Computed values

According to PBE, CdPb3Sn2S6 (Pm) (remark: doubtful) has a mean distance to the nearest neighbour of 2.824 Å.
At the revPBE level, CsCl-type RuAl shows a density of states within about 0.2 eV of the Fermi level of 0.778 states/eV per atom and a mean Fermi velocity of 5.636 10⁵ m/s.
At the PBE level, MgCdZnS3 (Cmc2_1) shows a volume of 23.1 Å³/atom.
According to PBE+D3(BJ), In incorporated on the Sn sublattice (InSn) in NbSn2S6 (P-3m1) (25% In) has a density of states within about 0.4 eV of the Fermi level of 0.375 states/eV per atom.
According to PBE, a two-dimensional crystal of Sn2Si2S4Te3Se (remark: doubtful) has a work function of 4.69 eV.
According to vdW-DF2, a neutral As vacancy (VAs) (site 1 of 2) in Ga5P2As3 (I-4m2) (30-atom cell, from the pure elements) (remark: doubtful: it includes the strain energy of another functional's geometry) has a defect formation energy of 2.20 eV.
According to PET-OMAD-S (machine-learned potential), Ga2Al3P4As (R3m) has an elastic Debye temperature of 427.2 K.
According to r²SCAN, a neutral Ti vacancy (VTi) (site 1 of 2) in Ti2Si3C5 (R3m) (40-atom cell, from the pure elements) (remark: doubtful: it includes the strain energy of another functional's geometry) has a defect formation energy of 7.65 eV.
At the PBE level, Pb4Zn2SeTe5 (Pm) shows a lattice constant a of 7.768 Å, a lattice constant b of 4.457 Å, a lattice constant c of 12.30 Å and a β of the conventional cell of 104.1 °.
In the lab, In (I4/mmm) shows a density of 7280 kg/m³, or 7.28 g/cm³ (face-centered tetragonal, 293 K). According to PBE, body-centered tetragonal In has a density of 6.936 g/cm³ and a mean distance from In to its 12 nearest neighbours of 3.391 Å.
At the PBE level, SnSi2Ge3 (Cm) (under +2.4% of biaxial strain in the (001) plane) shows a lattice constant a of 7.082 Å, a lattice constant b of 12.58 Å and a lattice constant c of 4.194 Å.
At the PBE level, a neutral Ag-on-Al antisite in AgAl (P-6m2) (36-atom cell, Al-rich) shows a defect formation energy of -0.34 eV.
At the HSE06 level, Mg3ZnSi4N8 (P1) shows a computed band gap of 5.01 eV.
At the r²SCAN level, Pb4S3Se (Pmmm) shows a shear modulus (Hill average) of 31.27 GPa, a Young's modulus (Hill average) of 79.10 GPa, a Poisson's ratio (Hill average) of 0.265, a longitudinal speed of sound in a polycrystal of 3.583 km/s, a transverse speed of sound in a polycrystal of 2.027 km/s and an elastic Debye temperature of 222.7 K.
At the PBEsol level, the (11-20) surface of GaAlN2 (P3m1) (7.9 Å film) shows an electron affinity of 3.61 eV.
At the PBEsol level, the (001) surface of B-Ta2O5 (C2/c) (13.4 Å film) shows a surface energy of 1.69 J/m2.